Calculated properties

compound & space group & theory & result \\
\hline
Ta$_{2}$Cr$_{2}$C$_{3}$(10-17) & R-3m & r²SCAN & workfunction 3.9 eV \\
V$_{3}$Zn$_{2}$ & I4/mmm & r²SCAN & crystallographic density D$_{x}$ 6.71 g cm⁻³; signed distance to the hull of all other phases (positive above) 40 meV atom⁻¹; energy of cohesion 3.44 eV/atom; D(E$_{F}$) 0.39 per eV per atom \\